DFT results

In-doped m-HfO2 (P21/c), 6.25 cat% In, with 1.56% compensating O vacancies, fully relaxed Hf30In2O63 supercell, one special quasi-random structure
functional: DFT (r2SCAN)
remark: not checked against measurements
shortest edge of the pseudocubic cell: 5.127 Å
middle edge of the pseudocubic cell: 5.180 Å
longest edge of the pseudocubic cell: 5.305 Å

InGaZnO4 in a low-density amorphous state at 5.53 g/cm³, O atom (bonded to 2 In and 2 Zn; to 2 In and 1 Zn without the defect; 3.33 Å from the defect) at an O vacancy (charge +2; the missing O was bonded to 2 In and 1 Ga; nearest metals In at 2.1 Å, In at 2.5 Å, Ga at 2.6 Å, Ga at 3.2 Å and Zn at 3.6 Å)
functional: HSE06 on r²SCAN geometries
remark: such values missed their lab check; a learned potential made the glass; includes a lasting rearrangement of the glass
quadrupole coupling C_Q of ¹⁷O: 3.06 MHz

amorphous HfO2 with 6.7 OH per 100 Å² of surface, (cyclopentadienyl)tris(dimethylamido)hafnium adsorbed on a full inhibitor layer of butyl(dimethylamino)dimethylsilane (bound by SiMe2(nBu)(NMe2) + H* → SiC6H15* + C2H7N; 2.5 per nm²), less one molecule per cell,, surface cell area 1.19 nm²
functional: rev-vdW-DF2//r²SCAN+rVV10
remark: not checked against measurements; one patch of a glass that a learned potential made
molecular adsorption energy (negative if bound): -0.85 eV

Ru(0001) (clean surface), Cl atom (bonded to 3 Ru of the surface; one of 2 alike) of reacted WCl5 (split into Cl3W (on Ru) and 2 × Cl (on Ru)), adsorbed at an areal density of 0.99/nm²
functional: PBEsol ΔSCF on r²SCAN+rVV10 geometries
remark: not checked against measurements; other products may be lower
core-level Cl 2p3/2 binding-energy shift (relative to Cl bonded to H in gaseous HCl, after adding the adsorbate-free surface's work function): -3.29 eV

wurtzite AlN with Gd on 33.3% of the cation sites, stress-free, one quasi-random Al32Gd16N48 cell, uniform polarization reversal through the layered hexagonal structure
functional: DFT (PBEsol)
remark: the same calculation in r2SCAN+rVV10 missed its lab check; real films switch at far lower fields
intrinsic coercive field from the path's steepest slope (forward): 22.6 MV/cm
intrinsic coercive field from the path's steepest slope (backward): 24.5 MV/cm

one Ru atom on free-standing monolayer 1H-MoS2 with two S vacancies, one in each face and as close as they can be, at 2% biaxial tension, where it lands
functional: r²SCAN+rVV10
remark: this method missed its lab check
distance from the sheet's mid-plane: 1.85 Å

InGaZnO4 (R3m) with Nb on 11.1% of the In sites (1.4×10²¹ cm⁻³), crystal with Ga and Zn in separate layers, periodic array of neutral dopants, at the undoped r2SCAN lattice, site symmetry m, no spin-orbit coupling
functional: DFT (r2SCAN)
remark: not checked against measurements; another form is close in energy, and other methods may prefer it
Fermi level above the conduction band edge: 1.264 eV

As_Al in Al3Sc(111) (Al/Sc-terminated, site depth 4.9 Å)
functional: rev-vdW-DF2
height of As above the clean surface's top atoms: -4.94 Å
displacement of As from the lattice site: 0.03 Å
distance from As to the nearest Sc: 2.77 Å
distance from As to the nearest Al: 2.96 Å
Bader charge of As: -1.38 e
largest displacement of a host atom: 0.13 Å

single missing O atom in a stack of monoclinic ZrO2(010) between two TiN(001) electrodes with 5.5 further O atoms per nm², site in the monoclinic-phase ZrO2 film with 3 Zr bonds, 4.2 Å from the electrode's outermost plane at interface 2, 9.2×10¹³ cm⁻²
functional: DFT (r2SCAN)
remark: one site in one model
number of Bader electrons that the electrode gains from the defect: 0.87
shortest distance across the vacancy, Zr-Zr: 3.69 Å

gaseous Co(MeCp)(CO)2, name: dicarbonyl(methylcyclopentadienyl)cobalt
functional: PBE0-D3(BJ)//ωB97X-D3(BJ)
remark: the double hybrid and the other functionals disagree
vertical ionization energy: 7.28 eV
adiabatic ionization energy: 6.87 eV

a-InZnO (In:Zn = 2:1), In atom (neighbours O at 2.09, 2.11, 2.16, 2.20 and 2.25 Å; nearest metal In at 3.20 Å; 3.62 Å from the defect) at an O vacancy holding one H (charge 0; as H on metal; the missing O was bonded to 3 In; nearest metals In at 2.0 Å, In at 2.0 Å, In at 2.7 Å, In at 3.4 Å and In at 3.5 Å)
functional: LAK on r²SCAN geometries
remark: not checked against measurements; a learned potential made the glass; it may ionize in a larger cell; the isotropic part lacks core polarization; this form is never the stable one in HSE06
isotropic ¹¹⁵In hyperfine coupling: 44.3 MHz
principal ¹¹⁵In hyperfine value (smallest in size): 42.3 MHz
principal ¹¹⁵In hyperfine value (middle in size): 42.7 MHz
principal ¹¹⁵In hyperfine value (largest in size): 47.8 MHz

polar Pca2₁ orthorhombic ZrO2, (001)-oriented film, ε = +3% (biaxial), monodomain, x1 along the long cell axis, x3 along P referenced to fluorite
functional: DFT (r2SCAN)
remark: not checked against measurements
elastic constant C11: 114 GPa
elastic constant C22: 334 GPa
elastic constant C33: 329 GPa
elastic constant C23: 96 GPa
elastic constant C13: 28 GPa
elastic constant C12: 9 GPa

reaction Mo(CH3NCH2)(N(CH3)2)* → Mo(N(CH3)2)* + CH3NCH2* on Si-terminated hexagonal MoSi2(10-11)
functional: harmonic transition-state theory on rev-vdW-DF2
remark: this method missed its lab check on barriers; only an estimate, as no saddle converged
log10 of the forward rate constant in s⁻¹ (200 °C): 10.7
log10 of the forward rate constant in s⁻¹ (300 °C): 11.0
log10 of the forward rate constant in s⁻¹ (400 °C): 11.2
log10 of the backward rate constant in s⁻¹ (300 °C, per site at unit coverages): 8.4

gas-phase reaction InCl(OiPr)2 → In(OiPr)2 + Cl
functional: PBE0-D3(BJ)
In-Cl distance to the leaving ligand in the reactant: 2.318 Å
total Wiberg-Mayer bond order to the leaving ligand: 0.90
relaxed force constant of the bond that breaks: 207 N/m
Bader charge on the leaving ligand in the reactant: -0.59 e
electronic dissociation energy to unrelaxed fragments: 381 kJ/mol

*SiH2Cl2 → *SiHCl2 + *H over Rh(211)
functional: optB88-vdW//rev-vdW-DF2
remark: the same calculation in rev-vdW-DF2 missed its lab check; it probably has a faster way to split; the saddle is mainly another motion than the bond's breaking; further bonds break past the saddle
activation barrier from the adsorbed reactant: 0.12 eV
energy of the transition state relative to the gas-phase reactant: -0.80 eV

ZrO2 (polar orthorhombic Pca2₁) doped with Mg on 3.12% of the cation sublattice and charge-balanced by vacancies on 1.56% of O sites, no applied stress, random alloy modelled by one Zr31MgO63 SQS, single-domain, axis convention: 1 the longest axis, 3 parallel to P on the fluorite-referenced branch
functional: DFT (LDA)
remark: not checked against measurements
piezoelectric constant d33: -3.1 pm/V
piezoelectric constant d31: -0.2 pm/V
piezoelectric constant d32: -3.2 pm/V
piezoelectric constant d15: -1.9 pm/V
piezoelectric constant d24: 9.7 pm/V
piezoelectric constant d33,f of a clamped film (along c): -4.30 pm/V

the gas-phase oxidative addition Mo(CH2CHCH2)Cp(CO) + SiH2Cl2 → Mo(CH2CHCH2)(SiH2Cl)CpCl(CO)
functional: transition-state theory with Eckart tunneling on ωB97M-V//ωB97X-D3(BJ)
remark: this method missed its lab check on rates; part of the path wasn't followed, so the barrier may be higher; overstated, as the saddle lies below the reactants; may be far slower at low pressure
log10 of the reaction probability per collision (100 °C, high-pressure limit): -3.7
log10 of the reaction probability per collision (200 °C, high-pressure limit): -4.4
log10 of the reaction probability per collision (300 °C, high-pressure limit): -4.8
log10 of the reaction probability per collision (400 °C, high-pressure limit): -5.1

Pd substituting for Ta in amorphous Ta2N, average over sites
functional: RPBE on r²SCAN geometries
remark: not checked against measurements; a learned potential made the glass; some hops differ from the host atom's; only 1 site gave a value; sites were chosen for an easy hop of the host's atom
binding energy to a neighbouring Ta vacancy (positive if they attract): 0.21 eV
activation energy of the vacancy hop relative to Ta's own (barrier difference less binding): -0.63 eV

gas-phase reaction ZrCl3(OtBu) → ZrCl3(OH) + Me2C=CH2
functional: transition-state theory on CCSD(T)//PBE0-D3(BJ)
remark: not checked against measurements
log10 of the high-pressure rate constant in s⁻¹ (200 °C): -9.0
log10 of the high-pressure rate constant in s⁻¹ (300 °C): -5.0
log10 of the high-pressure rate constant in s⁻¹ (400 °C): -2.1

amorphous In-Ga oxide (In:Ga = 3:1), O atom (bonded to 4 In at 2.29 to 2.33 Å), defect-free, quenched sample 4
functional: r²SCAN with semicore states
remark: such values missed their lab check; a learned potential made the glass; the sign means little, as η is near 1
quadrupole coupling C_Q of ¹⁷O: 2.60 MHz

a-InZnO (In:Zn = 1:3), Zn atom (bonded to 4 O at 1.89 to 2.08 Å), undefected host, quenched structure no. 2
functional: DFT (r2SCAN)
remark: such values missed their lab check; a learned potential made the glass
quadrupole coupling C_Q of ⁶⁷Zn: -24.9 MHz
field-gradient asymmetry η: 0.12

periclase (magnesium monoxide), interstitial P, in the lowest-energy configuration along its migration path
functional: DFT (r2SCAN)
remark: a rival form or path lies close; not checked against measurements
lowest principal value of the elastic dipole (positive if it expands the crystal) (charge +3, Fermi level at the valence band top): 28.1 eV
middle principal value of the elastic dipole (positive if it expands the crystal) (charge +3, Fermi level at the valence band top): 28.1 eV
highest principal value of the elastic dipole (positive if it expands the crystal) (charge +3, Fermi level at the valence band top): 41.6 eV

α-cristobalite SiO2 (101) with silanol number αOH = 4.9 nm⁻² (single silanols), Cl atom (bonded to Ge; accepting an H bond from O; one of 2 alike) of intact adsorbed GeCl2, adsorbed at an areal density of 0.61/nm²
functional: HSE06 ΔSCF on r²SCAN+rVV10 geometries
remark: not checked against measurements
core-level Cl 2p3/2 binding-energy shift (relative to Cl bonded to Ge in gaseous GeCl2): -1.05 eV

Co(C2H4)Cl(ads) on CoAl(110) with Al/Co termination
functional: rev-vdW-DF2
Co-C bond length within the adsorbate: 1.94 Å
longest C-H bond length within the adsorbate: 1.20 Å
Co-H bond length within the adsorbate: 1.66 Å
C-C bond length within the adsorbate: 1.47 Å
Co-Cl bond length within the adsorbate: 2.16 Å